We ran r²SCAN on HSE06 geometries on a P-on-O substitution in α-quartz SiO$_{2}$ [P3$_{2}$21, no. 154] (charge 0, spin 1/2, about C1 symmetry, nucleus: O with 2 Si at 1.61 Å, 2.97 Å from the atom with the most spin) (remark: in a test radical the isotropic part was over 25% off the all-electron value) and found that its a$_{iso}$(¹⁷O) is -11.6 MHz and its ¹⁷O dipolar hyperfine coupling T (A∥ = a$_{iso}$ + 2T) is -2.47 MHz.

When the vacancy-W pair ($\mathrm{V_{In}}$–$\mathrm{W_{In}}$) in monoclinic InGaZnO$_{4}$ [P2/m, no. 10] (Ga and Zn ordered in rows, charge +1, spin 1/2, on the In site with 6 O at a mean 2.19 Å and the In site with 6 O at a mean 2.19 Å, about C1 symmetry, nucleus: O with 1 Zn at 2.02 Å and 2 In at 2.22 to 2.23 Å, with the most spin) is calculated with PBEsol on HSE06 geometries, the a$_{iso}$(¹⁷O) is -21.1 MHz, the ¹⁷O dipolar hyperfine coupling T (A∥ = a$_{iso}$ + 2T) is -84.5 MHz, the oxygen-17 quadrupole coupling constant (QCC) is -8.27 MHz and the Voronoi spin population of the atom is 0.592 electrons.

We ran r²SCAN on HSE06 geometries on a F-on-O substitution in alpha-Al$_{2}$O$_{3}$ [R$\bar{3}$c, no. 167] (charge 0, spin 1/2, about C2 symmetry, nucleus: O with 4 Al at 1.87 to 1.99 Å, 1.89 Å from the atom with the most spin, mean of 2 alike) (remark: this charge is never the stable one; in a test radical the isotropic part was over 25% off the all-electron value) and found that its a$_{iso}$(¹⁷O) is -51.7 MHz and its ¹⁷O dipolar hyperfine coupling T (A∥ = a$_{iso}$ + 2T) is -2.40 MHz.

We ran hybrid DFT (HSE06) on Al on Sn's site in rutile SnO2 [P42/mnm] (charge 0, spin 1/2, about C2v symmetry, nucleus: O with 1 Al at 2.12 Å and 2 Sn at 2.21 Å, with the most spin) and found that its a$_{iso}$(¹⁷O) is -51.7 MHz, its ¹⁷O dipolar hyperfine coupling T (A∥ = a$_{iso}$ + 2T) is -128 MHz, its oxygen-17 quadrupole coupling constant (QCC) is -12.8 MHz, its quadrupolar asymmetry parameter η$_{Q}$ is 0.01, its Voronoi spin population of the atom is 0.877 electrons and its atomic s spin population ρ$_{s}$ (PAW sphere) is 0.013 electrons.